crystal; space group; theory; density [g cm⁻³]; E_hull (compound itself excluded from the hull) [meV atom⁻¹]; cohesion energy [eV/atom]; density of states at the Fermi level [per eV per atom]
AlTiTaN4; C2/m; r2SCAN; 7.69; 150; 6.42; 0.12